{"formula": "Ni-doped Σ13 (31-40)[0001] symmetric tilt grain boundary in hcp Ru", "case": "Ru substitutional site, 0.9 Å off the boundary plane, 1 solute/0.83 nm²", "xc": "DFT-r2SCAN", "remark": "this method missed its lab check", "segregation energy relative to a substitutional site in bulk Ru (negative = favorable segregation) [eV]": -0.27}
{"formula": "S segregated to the coincidence interface between Ru(0001) and N-terminated wurtzite AlN(000-1)", "case": "solute occupying the most compressed Ru site, one per 0.76 nm², surface cells matched 4:3, rotated by 30°, AlN strained 0.5% and 0.5%", "xc": "DFT-r2SCAN", "remark": "not checked against measurements; an idealized interface, with no sites tried inside the AlN", "segregation energy relative to a substitutional site in bulk Ru (negative = favorable segregation) [eV]": -0.14}
{"formula": "Ge at the coincidence interface of Ru(0001) with N-terminated TiN(111)", "case": "substituting on the most compressed Ru site, one solute atom per 1.01 nm², matched at 16:13 surface cells, rotated by 13.9°, TiN strained by 0.3% and 0.3%", "xc": "DFT-r2SCAN", "remark": "not checked against measurements; an idealized interface, with no sites tried inside the TiN", "segregation energy relative to a substitutional site in bulk Ru (negative = favorable segregation) [eV]": 0.05}